Computed values

| formula | space group | case | experiment | theory | result |
|---|---|---|---|---|---|
| ordered Al0.5Ga0.5VO4 | Cm, monoclinic | - | - | HSE06 | max. Γ phonon freq. (computed cell) 1018 cm⁻¹; E_mix (ref. AlVO4 and GaVO4, both C2/m) 5.532 meV per atom |
| LiNbO3-type MgTiO3 | - | - | - | PBEsol+U | electron effective mass m* 1.87 m_e |
| SrO2 | Cmcm | on the lattice of CaO2 | - | HSE06 | calculated smallest valence-to-conduction band gap at the same k-point 5.011 eV |
| CaAlSbO | P63mc | - | - | N12-SX | calculated smallest valence-to-conduction band gap at the same k-point 2.184 eV |
| YSc2InN4 | I4/mmm, tetragonal | uniaxial [110] strain of +1% | - | PBEsol | atomic volume 12 Å^3/atom |
| Ti3ZnAlIn | I4/mmm, tetragonal | - | - | HSE12s | DOS near E_F (about ±0.4 eV) 0.634 states/eV per atom; E_mix (ref. Ti3ZnAl2 and Ti3ZnIn2, both P4/mmm) 13.36 meV per atom |
| fluorite-type CoSi2 | Fm-3m, cubic | uniaxial [111] strain of -3% | unstrained CoSi2 (Fm-3m): resistivity = 15 μΩ cm (single crystal, 298 K, high residual resistivity from defects) | r2SCAN | ρ(300 K) 9 μΩ-cm |
| Na2SrPbCl6 | R3, rhombohedral | - | - | DD-r2SCANH | calculated bandgap 7.0 eV |